Simulation summary

## SrNi4O8 (space group R-3m, #166), platinum replacing nickel (Pt_Ni) (site 1 of 2), 1 in every 8 substituted
DFT-HSE06 results
calculated maximum bandgap in the neighbourhood of the Fermi energy: 0.838 eV
calculated gap between the highest occupied and lowest unoccupied levels: 0.000 eV
net μ_spin per cell: 4 Bohr magnetons
largest local spin magnetic moment μ_spin: 1.693 Bohr magnetons

## ordered Sr0.25Ca0.75Se (space group Pm-3m, #221)
GW (G0W0 from PBE) results
calculated bandgap energy: 3.49 eV

## KHSe3(100) surface (space group P-1, #2), 12.6 Å thick film
PBEsol+D3(BJ) results
ionisation energy: 4.64 eV

## Co2NiAgAl4 (space group C2/m, #12), iridium replacing cobalt (Ir_Co), 1 in every 8 substituted
BLYP results
remark: doubtful: it includes the strain energy of another functional's geometry
substitution energy: -0.79 eV

## palladium(II) metaarsenate(11-20) surface (space group P-31m, #162), 7.3 Å thick film
DFT-PBEsol results
CBM depth below vacuum: 6.44 eV

## ordered RbCl0.2I0.8 (space group Immm, #71)
DFT-r2SCAN results
unit cell dimension a: 5.094 Å
unit-cell edge length b: 7.288 Å
c lattice constant: 25.71 Å
theoretical density: 3.376 g/cm³
average nearest-neighbor distance: 3.565 Å
minimum distance between any two atoms: 3.398 Å

## Pd2CuSn4 (space group R-3m), (10-11) surface, 7.4 Å film
DFT-PBEsol results
DOS within ~0.2 eV of EF: 0.403 states/eV per atom

## CsKCa2Sb2 (space group P4mm)
vdW-DF2 results
calculated bandgap energy: 1.24 eV

## Y2HfP3 (space group I4/mmm, #139), neutral hafnium on the yttrium site (Hf_Y), 30 atoms per supercell
DFT-HSE06 results
DOS within ~0.4 eV of EF: 0.247 states/eV per atom

## Zr2VS4Te2 (space group Cm), neutral H interstitial, 27-atom cell
rVV10 results
DOS within ~0.4 eV of EF: 0.383 states/eV per atom
spin polarization near the Fermi level: 55.59 %
net μ_spin per cell: 4.632 Bohr magnetons
largest local spin magnetic moment μ_spin: 1.442 Bohr magnetons

## tetragonal WO3 (space group P4/ncc), Rh substituting for W, 25% Rh
TM results
remark: doubtful: the moment doesn't fit the electron count, so bands are partly filled on this k-mesh
net μ_spin per cell: 2.04 Bohr magnetons
largest local spin magnetic moment μ_spin: 0.789 Bohr magnetons

## BiInO3 (space group Pnma)
r2SCAN-L results
remark: doubtful: it includes the strain energy of another functional's geometry
formation energy: -1.54 eV per atom